Computed values

Ti2CoNi (P4/mmm) | DFT (r2SCAN) | theoretical band-gap energy: 0.00 eV
Sc4AsTe3 (Cmmm) | r2SCAN+rVV10 | elongation of the crystal's equilibrium form: 1.07 | equilibrium morphology flatness: 1.02 | fraction of the Wulff shape covered by the predominant {hkl} family: 68 % | average surface energy γ<sub>avg</sub> of the Wulff particle: 0.60 J m⁻² | energy of formation for a particle 5 nanometres in size: -1.282 eV per atom
body-centered tetragonal Li<sub>3</sub>BN<sub>2</sub> | G₀W₀@r2SCAN | minimum vertical band gap from one-shot GW with spin-orbit coupling: 5.59 eV | theoretical minimum direct gap minus fundamental gap from G0W0 with spin-orbit coupling: 0.00 eV
beta-Nb<sub>2</sub>N, (10-11) surface | RPA, on RPBE's structures | RPA adsorption energy of CO: -3.12 eV